crystal  space group  system  functional  remark  result
WSeTe  -  nanosheet, under an in-plane biaxial strain of +0.8%  DFT-PBE  doubtful  CBM depth below vacuum 4.04 eV
TiNbAl6  C2/m  -  PET-MAD-S 1.6 (machine-learned potential)  -  lowest optical-branch frequency at the BZ center (negative for an imaginary mode) 169.5 cm^-1
WMoO6  Imma  at 2 GPa  DFT-PBEsol  doubtful: the gap is so narrow that the bands may be crossed or inverted  calculated smallest valence-to-conduction band gap at the same k-point 0.136 eV
CoAl  R-3m  +1% equibiaxial strain in (0001)  r2SCAN+rVV10  -  density of states within about 0.2 eV of the Fermi energy 0.626 states/eV per atom; average electron speed at the Fermi level 3.536 10⁵ m/s; spin polarization around the Fermi energy -48.83 %; largest single-site spin moment (m_max) 1.792 μB
ordered ZnS0.5Te0.5  P3m1  at 1.5 gigapascals  PET-MAD-S 1.6 (machine-learned potential)  -  lowest optical-branch frequency at the BZ center (negative for an imaginary mode) 55.77 cm^-1
Sr2BiTaO6  Pmm2  -  rev-vdW-DF2  -  density 6.519 g/cm³; avg. NN distance rNN 2.103 angstrom; a-axis lattice constant 3.984 angstrom; cell length b 7.763 angstrom; unit-cell edge length c 5.444 angstrom; mean Sr-site bond distance (CN = 6) 2.697 angstrom
GaS  Fm-3m  cell parameters taken from GaSe  DFT-r2SCAN  -  density of states within about 0.2 eV of the Fermi energy 0.474 states/eV per atom
SnGe2STe2  Cm  ε_[010] = +2%, uniaxial  DFT-PBE  -  CBM effective mass 0.35 m_0
In2NP  P3m1  -  DFT-r2SCAN  -  lowest optical-branch frequency at the BZ center (negative for an imaginary mode) 61.96 cm^-1
Cd2AsI  R-3m  -  MACE-MPA-0 (machine-learned potential)  without LO-TO splitting  top zone-centre optical mode 113 cm^-1
Co2InSb  P21  ε_[001] = -1.5%, uniaxial  DFT-PBEsol  -  total energy per atom referenced to zero strain 1.534 meV atom⁻¹; uniaxial tensile stress (negative in compression) -2.152 GPa
Al2NP  R3m  [11-20] axis strained by +1%, remaining dimensions unchanged  PBE+D3(BJ)  -  avg. NN distance rNN 2.026 angstrom; distance from aluminum to the closest atom in its first coordination shell 1.901 angstrom; d_max from Al to its first coordination shell 2.068 angstrom